Simulation summary

| compound | space group | method | result |
|---|---|---|---|
| VOF2 | Cc | r²SCAN+U | electron mass in a direction 3° away from the perpendicular to the b–c plane 0.95 m0; electron mass parallel to the b-axis 7.2 m0; effective mass of electrons at an angle of 3° to the crystallographic c axis 7.3 m0 |
| BaSr2CaSb2O | I4mm | r²SCAN+rVV10 | electron mass m* in the basal (ab) plane 0.19 m0; me* along c 1.0 m0 |